DFT results

DFT-r2SCAN predicts that TiScN2 in R-3m has a relative energy of the chalcopyrite phase of 351 meV per atom.
DFT-r2SCAN predicts that IrKS2 in R-3m has a relative energy of the chalcopyrite phase of 180 meV per atom.